crystal, space group, system, theory, result
beta-Si3N4, P63/m, "interstitial H, charge -1, Cs symmetry, local vibrational mode: the 3rd highest of 3, a bend or wag of H across its bonds to Si and Si", r2SCAN meta-GGA, KE(defect H)/KE(mode) 0.93; vibration angle of the defect's H atom with respect to the c-axis 89 degrees
monoclinic hafnium dioxide, -, "yttrium–hydrogen defect pair (Y_Hf–H_i), charge 0, C1 symmetry, local vibrational mode: the 2nd highest of 2, a bend or wag of H across its bond to O", r2SCAN meta-GGA, "KE(defect H)/KE(mode) 0.86; modal KE fraction (O neighbour, 0.98 Å from defect H) 0.07"
α-aluminium oxide, R-3c, "carbon–yttrium defect pair (C_Al–Y_Al), charge +1, C1 symmetry, local vibrational mode: the 3rd highest of 3, mostly of atoms other than the defect's C", r2SCAN meta-GGA, "fraction of the mode's kinetic energy on an O atom 1.29 Å from the defect's C (larger fraction of 2 such atoms) 0.34; mode kinetic energy fraction on O at 1.29 Å from the defect C atom (lower value of 2 such neighbors) 0.33; modal KE fraction (O neighbour, 1.30 Å from defect C) 0.33"
diamond cubic Si, Fd-3m, "Ag on Si's site next to interstitial H, charge -1, Cs symmetry, local vibrational mode: the highest of 2, mainly a stretch of Si-H", r2SCAN meta-GGA, KE(defect H)/KE(mode) 0.97; kinetic energy distribution (KED) fraction for one silicon atom 1.55 Å from the defect's hydrogen 0.03; angle between ⟨111⟩ and the displacement of the defect H atom 12 degrees